Simulation summary

[r²SCAN] magnesium indium nitride Mg4In3N (No. 164): intrinsic resistivity at 300 K = 18.2 uOhm cm
[r²SCAN] platinum silicide Pt4Si (No. 129): atomic volume = 15.4 Å3/atom